Within DFT-HSE06, O on N's site next to Si on N's site in β-Si3N4 (P63/m) (in its lowest form at each charge) (remark: not checked against measurements) is found to have a lowest principal value of the force dipole tensor at defect charge q = -2, Fermi level at the top of the valence band (positive when it dilates the crystal) of 18.7 eV, a P2 (principal elastic dipole components ordered P1 ≤ P2 ≤ P3, positive = expansive), q = -2, EF = E_VBM of 26.9 eV and a largest eigenvalue of the defect force-dipole tensor at charge -2, with the Fermi level at the valence band edge (positive when the defect expands the lattice) of 33.6 eV.
Within binary-encounter-Bethe (BEB) theory on Hartree-Fock orbitals with an ωB97M-V threshold, gaseous Hf(OiPr)3 (name: triisopropoxohafnium) (remark: not checked against measurements; Hartree-Fock's electronic state may differ from DFT's) is found to have a 8 eV total electron ionisation (EI) cross-section of 0.565 Å², a 10 eV total electron ionisation (EI) cross-section of 1.05 Å², a 12 eV total electron ionisation (EI) cross-section of 1.60 Å², a 15 eV total electron ionisation (EI) cross-section of 3.90 Å², a 20 eV total electron ionisation (EI) cross-section of 10.5 Å² and a 30 eV total electron ionisation (EI) cross-section of 20.7 Å².
GaN (P63mc) (wurtzite structure, in biaxial tension in (10-10), equal strains in the plane, free along its normal) was studied in DFT-r2SCAN, where its in-plane Cauchy stress (σ1 + σ2)/2 under 12% biaxial strain equals 31.5 GPa.
The reaction RuCp2 → C10H9Ru* + H* (by C-H scission; RuCp2 = bis(cyclopentadienyl)ruthenium) at a full inhibitor layer of (dimethylamino)trimethylsilane (bound by SiMe3(NMe2) → SiC5H14N* + ½ H2; 1.9 per nm²) on bare Ru(0001) surface (surface cell area 1.57 nm², p = 10 Pa) was studied in transition-state theory on r²SCAN+rVV10 (remark: not checked against measurements; an unconfirmed saddle; the inhibitors move aside, over an unknown barrier; with estimated vibrations), where its log kb (base 10, backward reaction, s⁻¹) at 250 °C equals 4.6 and its log10 of the reactive sticking probability at 250 °C equals 0.0.